Calculated properties

Task: estimate the r2SCAN+rVV10 result for hexagonal Ti₈Nb in No. 191.
Answer: mass density 5.10 g/cm3, ΔE vs. competing phases 32 meV/atom, atomisation energy per atom 5.09 eV per atom and total density of states (TDOS) at EF 0.90 per eV per atom

Q: What does r2SCAN+rVV10 give for monoclinic DyICl₂ in No. 12?
A: The mass density is 4.39 g/cm3 and the ΔE vs. competing phases is 28 meV/atom.

Q: What does DFT-r2SCAN give for orthorhombic GdRhTe in No. 62?
A: The mass density is 9.80 g/cm3, the ΔE vs. competing phases is 108 meV/atom, the atomisation energy per atom is 5.01 eV per atom and the total density of states (TDOS) at EF is 0.18 per eV per atom.

When NbBO4 (I41/amd) is measured, the density is 5.27 g/cm³ (zircon type, X-ray density).
Task: estimate the r2SCAN+rVV10 result for zircon-type NbBO₄.
Answer: mass density 5.26 g/cm3, ΔE vs. competing phases -73 meV/atom and atomisation energy per atom 6.94 eV per atom

Q: What does DFT-r2SCAN give for LiY3Ga in Cmcm?
A: The mass density is 3.91 g/cm3 and the atomisation energy per atom is 3.44 eV per atom.

Task: estimate the DFT-PBEsol result for tetragonal CaMn₂Ge₂ in No. 139.
Answer: mass density 5.88 g/cm3, ΔE vs. competing phases 32 meV/atom and total density of states (TDOS) at EF 0.40 per eV per atom

Task: estimate the r2SCAN+rVV10 result for In3GaSb4 in P-43m.
Answer: mass density 5.93 g/cm3, ΔE vs. competing phases 215 meV/atom, atomisation energy per atom 2.74 eV per atom and total density of states (TDOS) at EF 0.33 per eV per atom

Task: estimate the r2SCAN+rVV10 result for orthorhombic KAg₂NbSe₄ in No. 40.
Answer: mass density 4.75 g/cm3, ΔE vs. competing phases 21 meV/atom and atomisation energy per atom 3.84 eV per atom

Task: estimate the DFT-r2SCAN result for monoclinic Ca₅Si₂N₆ in No. 15.
Answer: mass density 3.07 g/cm3, ΔE vs. competing phases -31 meV/atom and atomisation energy per atom 5.08 eV per atom

Task: estimate the r2SCAN+rVV10 result for Ta2Cr in I4/mmm.
Answer: mass density 14.57 g/cm3, ΔE vs. competing phases 58 meV/atom, atomisation energy per atom 6.75 eV per atom and total density of states (TDOS) at EF 0.86 per eV per atom

Q: What does r2SCAN+rVV10 give for tetragonal Hg₃ZnTe₄ in No. 121?
A: The mass density is 7.43 g/cm3, the ΔE vs. competing phases is 4 meV/atom and the atomisation energy per atom is 1.99 eV per atom.

When Ca3N2 (β, pseudohexagonal) is measured, the density is 2.67 g/cm³ (theoretical density).
Q: What does DFT-r2SCAN give for trigonal Ca₃N₂ in No. 164?
A: The mass density is 2.88 g/cm3, the ΔE vs. competing phases is 87 meV/atom and the atomisation energy per atom is 4.04 eV per atom.

Task: estimate the r2SCAN+rVV10 result for monoclinic TaSb₂ in No. 12.
Answer: mass density 10.43 g/cm3, ΔE vs. competing phases -66 meV/atom, atomisation energy per atom 4.79 eV per atom and total density of states (TDOS) at EF 0.11 per eV per atom

Task: estimate the r2SCAN+U result for Y6Cu11O24 in P-1.
Answer: mass density 5.91 g/cm3 and ΔE vs. competing phases 43 meV/atom

Q: What does DFT-r2SCAN give for cubic CaFe₄Sb₁₂ in No. 204?
A: The mass density is 7.36 g/cm3, the ΔE vs. competing phases is 47 meV/atom, the atomisation energy per atom is 3.10 eV per atom and the total density of states (TDOS) at EF is 0.25 per eV per atom.

Q: What does r2SCAN+rVV10 give for orthorhombic MgCdSe₂ in No. 31?
A: The mass density is 4.50 g/cm3, the ΔE vs. competing phases is 14 meV/atom and the atomisation energy per atom is 3.22 eV per atom.